First-principles data

compound & space group & system & method & result \\
\hline
(0001)-oriented Mg$_4$O$_{12}$SnW$_2$ surface & R$\bar{3}$ & - & r2SCAN & E$_{surf}$ 0.83 J m⁻² \\
O$_3$Tl$_4$ & P2$_1$/m & carriers: both & HSE06 & hole Fermi surface complexity factor (HSE06) 1.9; assured valence-band Fermi surface complexity factor N$_v$*K* from HSE06 1.8; smallest HSE06 direct gap between the top two valence bands near the band edge 0.11 eV; heavier-carrier mean m* from HSE06 0.84 m0 \\